With HSE06 ΔSCF on r2SCAN+rVV10 geometries, we obtain for a Si atom (bonded to H and 3 C) of intact adsorbed SiHMe3 on bare amorphous InGaZnO4 (coverage 0.86 per nm²) (remark: not checked against measurements; one small patch, and a learned potential made the glass; at best metastable, as a reacted form is lower) a core-level Si 2p3/2 binding-energy shift (relative to Si bonded to H and 3 C in gaseous SiHMe3) of 0.75 eV.

Calculations on a Si atom (bonded to H and 3 Cl, and to O of the surface) of intact adsorbed SiHCl3 on bare α-Al2O3(0001) (coverage 0.73 per nm²) with PBEsol ΔSCF on r2SCAN+rVV10 geometries (remark: not checked against measurements; at best metastable, as a reacted form is lower; a bond of the surface opens) yield a Si 2p3/2 CLS (ref. Si bonded to H and 3 Cl in SiHCl<sub>3</sub> gas) of -0.83 eV.

With HSE06 ΔSCF on r2SCAN+rVV10 geometries, we obtain for a Si atom (in Cl3Si; bonded to 3 Cl, and to O of the surface) of reacted SiCl4 (split into Cl3Si (on O) and Cl (on Si)) on amorphous SiO2 with 4.1 Si-CH3 per nm² (coverage 0.69 per nm²) (remark: not checked against measurements; one small patch, and a learned potential made the glass; other products may be lower) a Si 2p3/2 chemical shift referenced to the silicon atom bonded to 4 Cl in the free SiCl<sub>4</sub> molecule of -1.56 eV.

Calculations on a Si atom (in C3H9Si; bonded to 3 C, and to O of the surface) of reacted SiMe3Cl (split into C3H9Si (on O) and Cl (on Hf)) on OH-terminated m-HfO<sub>2</sub>(001) (7.6 bridging OH nm⁻²) (coverage 0.95 per nm²) with PBEsol ΔSCF on r2SCAN+rVV10 geometries (remark: not checked against measurements; other products may be lower) yield a Si 2p3/2 core-level shift with respect to Si bound to 3 C and Cl in gaseous trimethylchlorosilane of -1.07 eV.